Computed values

Si(100)-(2×1), with one I on each dimer atom, etch step (*Si)2(*SiI)SiI + I2(g) → (*Si)(*SiI)SiI2 + *SiI (I2 breaking the Si-Si back bond), 1.18 nm² cell | RPBE//r²SCAN+rVV10 (remark: r2SCAN+rVV10 missed its lab check on barriers; a higher saddle may lie on the way; a lower path may exist; includes the strain of a crowded layer) | activation barrier (from the adsorbed state): 3.95 eV | transition-state energy (relative to the separated reactants): 3.97 eV | reverse barrier (from an intermediate): 0.53 eV
otherwise H-covered 4H-SiC(0001) with bilayer steps, reaction N2(g) → N2* (addition to dangling bonds; one N atom bonds to each site) at two neighbouring atoms of a step's edge (bare C and bare C), 2.62 nm² cell | HSE06-D3(BJ)//r²SCAN+rVV10 (remark: r2SCAN+rVV10 missed its lab check on barriers; a spin crossing wasn't calculated; its electronic state is in doubt) | activation barrier (from the adsorbed state): 1.09 eV | transition-state energy (relative to the separated reactants): 0.93 eV | reverse barrier (from an intermediate): 0.75 eV | overall barrier (largest rise from any state to a later one): 1.09 eV
(101) surface of α-cristobalite SiO2 with 4.9 single Si-OH groups per nm², reaction O-H* + RuO4 → O-RuO3(OH)*, 1.63 nm² supercell | optB88-vdW//r²SCAN+rVV10 (remark: r2SCAN+rVV10 missed its lab check on barriers) | activation barrier (from the adsorbed state): 1.26 eV | transition-state energy (relative to the separated reactants): 0.78 eV
otherwise hydrogen-terminated Si(001) 2x1 surface, reaction GeH3* → GeH* + H2(g) (elimination from an adsorbed fragment; the group's H leaves with one of its own H atoms) at the two atoms of one dimer (Ge-GeH3 and Ge-H), 2.36 nm² surface cell | r²SCAN+rVV10 (remark: not checked against measurements; a lower path may exist) | activation barrier: 1.84 eV | reverse barrier (from the adsorbed products): 0.45 eV
bare amorphous HfO2, reaction Hf(NEtMe)4 → Hf(NEtMe)3* + NEtMe* (Hf(NEtMe)4 = tetrakis(ethylmethylamido)hafnium), 1.19 nm² cell | optB88-vdW//r²SCAN+rVV10 (remark: r2SCAN+rVV10 missed its lab check on barriers; crowded by its periodic images; one patch of a glass that a learned potential made; the adsorbed molecule has a nearly broken bond) | activation barrier (from the adsorbed state): 0.35 eV
β-Si3N4(0001) with a mixed termination of 6.0 NH2 nm⁻² and 6.0 NH nm⁻², etch step (*N)2(*NH)SiH + HF(g) → (*N)2(*NH)SiF + H2(g) (HF replacing H), 1.50 nm² surface cell | rev-vdW-DF2//r²SCAN+rVV10 (remark: r2SCAN+rVV10 missed its lab check on barriers) | activation barrier (from the adsorbed state): 1.53 eV | transition-state energy (relative to the separated reactants): 0.97 eV | reverse barrier (from the adsorbed products): 2.53 eV
bare W(110) surface, reaction MoCl5 → MoCl4* + Cl* at a full inhibitor layer of C6H6 (bound by C6H6 → C6H5* + ½ H2; 2.7 per nm²), less one molecule per cell,, 1.48 nm² supercell | rev-vdW-DF2//r²SCAN+rVV10 (remark: not checked against measurements; from a constrained structure, not a true saddle; its electronic state is in doubt) | activation barrier (from the adsorbed state): 0.28 eV
bare Cu(111), etch step CF4(g) → CF3 (on 1 Cu) + F (on 3 Cu) (CF4 breaking its C-F bond), 0.88 nm² cell | r²SCAN+rVV10 (remark: not checked against measurements) | activation barrier (from the adsorbed state): 1.86 eV | transition-state energy (relative to the separated reactants): 1.66 eV | reverse barrier: 1.82 eV | overall barrier (largest rise from any state to a later one): 1.86 eV